cubic Nb1 Ni1 Si1 (space group F4̄3m, no. 216), -2.25% biaxial strain in the (111) plane, other dimensions held by DFT (LDA) => ⟨dNN⟩ 2.365 Å, min. Si–1NN distance 2.362 Å, largest Si–ligand distance in the first coordination shell 2.414 Å
tetragonal Ba1 O6 Sr1 Zr2 (space group P4/mmm, no. 123), at 4 GPa by DFT (PBE) => length of lattice vector a 4.170 Å, c 8.339 Å, crystallographic density Dx 5.763 g/cm3, ⟨dNN⟩ 2.248 Å, min. Zr–1NN distance 2.057 Å, largest Zr–ligand distance in the first coordination shell 2.113 Å
cubic Li1 Pt2 (space group Fd3̄m, no. 227) by DFT (r2SCAN) => computed energy gap 0.00 eV
rhombohedral Ag2 Nb1 O6 Ta1 (space group R3̄, no. 148) by SevenNet-0 (machine-learned potential) => elastic constant C44 49.24 GPa, VRH Poisson's ratio 0.354, longitudinal acoustic velocity (polycrystalline average) 5.529 km s⁻¹, aggregate shear-wave velocity VS 2.629 km s⁻¹, Debye temperature from elastic wave velocities 378.7 K
rhombohedral Li2 Nb1 O6 Ta1 (space group R3̄, no. 148) by PBE+U (remark: doubtful) => hole effective mass mh* harmonically averaged over directions 1.701 m₀
cubic Al3 In1 P4 (space group P4̄3m, no. 215), P-42m order by DFT (PBE) => volume per atom 22.1 Å3/atom
ZrSnSe4, sheet, -1.6% biaxial strain in its plane by PBE+SOC => work function 5.65 eV
Na4TiP2O9 (space group Cmme) by DFT (PBE) => computed energy gap 2.79 eV
In3GaN4 (space group C2/m), -1.6% biaxial strain in the (001) plane by DFT (PBEsol) (remark: doubtful) => CBM effective mass 0.10 m₀
rhombohedral Al1 B1 Sb2 (space group R3m, no. 160) by PET-OMAD-S (machine-learned potential) => Hill shear modulus 36.33 GPa, Hill Young's modulus EH 91.93 GPa, elastic constant C11 107.2 GPa, elastic constant C12 37.27 GPa, elastic constant C13 36.42 GPa, elastic constant C33 161.5 GPa
Ba2RuNbO6 (space group P4/mmm), +1.5% biaxial strain in the (110) plane by DFT (PBEsol) => DOS within ~0.2 eV of EF 0.312 states/eV per atom, spin polarization ratio near the Fermi energy -18.71 %, largest atomic spin magnetic moment 0.602 Bohr magnetons, E_strained − E_unstrained 5.877 meV/atom, average in-plane stress (σxx + σyy)/2 (tensile > 0) 4.859 GPa
SiP2O7 (space group P63/m), started as P63 by PBE+D3(BJ) => computed energy gap 5.72 eV
monoclinic Cd1 Mg2 Se4 Zn1 (space group C2/m, no. 12) by DFT (PBE) (remark: doubtful) => CBM effective mass 0.26 m₀
trigonal S1 Se5 Sn3 (space group P3m1, no. 156) by DFT (PBE) => hole effective mass mh* harmonically averaged over directions 0.602 m₀
beta-In₂Se₃ (space group R3̄m, no. 166), on the lattice of Sb2Se3 by LDA (VWN) => computed energy gap 0.00 eV [observed: unstrained In2Se3 (β, R-3m): band gap = 1.31 eV]
tetragonal Cd3 Se1 Te2 (space group I4̄m2, no. 119) by SevenNet-0 (machine-learned potential) => elastic constant C44 13.88 GPa, VRH Poisson's ratio 0.373, longitudinal acoustic velocity (polycrystalline average) 3.010 km s⁻¹, aggregate shear-wave velocity VS 1.354 km s⁻¹, Debye temperature from elastic wave velocities 140.1 K
hexagonal Re1 S1 Se1 (space group P6̄m2, no. 187), on the lattice of WSSe by r2SCAN+rVV10 => magnetic moment per atom 0.20 μB per atom
TiHfS3Se (space group P3m1) by DFT (LDA) (remark: doubtful) => DOS within ~0.2 eV of EF 0.101 states/eV per atom
Hf2Ti2C3N (space group R-3m) by PET-OMAD-S (machine-learned potential) (remark: without LO-TO splitting) => highest Γ-point phonon frequency 691 cm-1
alpha-CaF₂ by DFT (r2SCAN) => hole effective mass mh* harmonically averaged over directions 2.017 m₀
trigonal Lu1 O3 Sc1 (space group P3m1, no. 156), -3% uniaxial strain along [1-100] by DFT (PBEsol) => mean lateral strain ε_lat 1.735 %
tetragonal Cd1 Ge1 Te4 Tl2 (space group I4̄2m, no. 121), -2% uniaxial strain along [001] by PET-MAD-S 1.6 (machine-learned potential) => lowest Γ-point phonon frequency excluding acoustic modes (imaginary reported as negative) 20.19 cm-1
KSnO3 (space group P4mm), +5.4% shear strain between [100] and [001] by PET-MAD-S 1.6 (machine-learned potential) => E_strained − E_unstrained 3.826 meV/atom, shearing stress (τ) 1.398 GPa
InGaN2 (space group P3m1) by PBEsol+D3(BJ) => volume per atom 13.3 Å3/atom